Calculated properties

DFT-r2SCAN predicts that Nb<sub>12</sub>PdAl<sub>3</sub> (space group Pmmm) has a d<sub>NN</sub>(Nb–Nb) of 2.50 Å, a d<sub>NN</sub>(Nb–Al) of 2.86 Å and a d<sub>NN</sub>(Nb–Pd) of 2.88 Å.
r2SCAN+rVV10 gives Rb2Mg5As4 (space group Cmcm) a d<sub>NN</sub>(Mg–As) of 2.61 Å and a d<sub>NN</sub>(Rb–As) of 3.48 Å.
r2SCAN+U predicts that CeAc<sub>2</sub>CoO<sub>6</sub> (space group P2<sub>1</sub>/c) has a d<sub>NN</sub>(Co–O) of 2.14 Å, a d<sub>NN</sub>(Ce–O) of 2.23 Å and a d<sub>NN</sub>(Ac–O) of 2.50 Å.
r2SCAN+rVV10 predicts that Cs<sub>4</sub>IrH<sub>6</sub> (space group R-3c) has a d<sub>NN</sub>(Ir–H) of 1.69 Å and a d<sub>NN</sub>(Cs–H) of 3.06 Å.